First-principles data

formula; space group; case; measured; functional; remark; result
tetragonal CoIrPd6Zn8; I4/mmm; -; -; r2SCAN meta-GGA; -; "density 10.76 g/cm³; mean distance to the nearest neighbour 2.587 Å; lattice constant a 4.277 Å; lattice constant c 23.83 Å; mean distance from Ir to its 8 nearest neighbours 2.551 Å; mean distance from Co to its 8 nearest neighbours 2.551 Å"
tetragonal AgCu2 (110) surface; I4/mmm; thickness t = 9.6 Å; -; mBEEF; -; work function 4.33 eV
Be2Hg5Te7; Cm; neutral Te vacancy (site 1 of 7), 42-atom cell, from the pure elements; -; DFT (PBEsol); -; formation energy 1.36 eV
LaPd5Al2; I4/mmm; -; -; PET-MAD-S 1.6 (machine-learned potential); without LO-TO splitting; highest zone-center phonon 321 cm⁻¹
tetragonal YRhAl5; P4/mmm; -; -; MS1; -; formation energy -0.65 eV per atom
monoclinic Fe5CoGe6; P2/m; -; -; DFT (PBEsol); -; "density of states within about 0.4 eV of the Fermi level 0.792 states/eV per atom; spin polarisation near the Fermi level -50.10 %; largest spin moment on one atom 1.444 μB"
tetragonal Rb2SeF4Br2; I4/mmm; neutral selenium self-interstitial, 36-atom host supercell, chemical potentials taken from the elemental phases; -; r2SCAN meta-GGA; -; formation energy 1.13 eV
tetragonal Hf2GeAs3; P-4m2; -; -; DFT (PBEsol); -; density of states within about 0.4 eV of the Fermi level 0.303 states/eV per atom
monoclinic Y3Zn4Al7; C2/m; -; -; r2SCAN meta-GGA; -; "lattice constant a 15.80 Å; lattice constant b 4.176 Å; lattice constant c 9.792 Å"
hexagonal ScMnGe (10-10) surface; P-62m; thickness t = 5.6 Å; -; DFT (PBEsol); -; "mean distance to the nearest neighbour 2.551 Å; distance between the film's outermost nuclei 4.510 Å; shortest distance between two atoms 2.450 Å"
NaMgCuF6; P312; (11-20) surface, 5.1 Å film; -; r2SCAN meta-GGA; doubtful: the run may have ended in a false, metastable or unconverged electronic or spin state; surface energy 0.82 J/m²
tetragonal Ta2Si (100) surface; I4/mcm; thickness t = 15.3 Å; bulk Ta2Si (I4/mcm): band gap = 0 eV (metallic, no gap); r2SCAN meta-GGA; -; calculated band gap 0.00 eV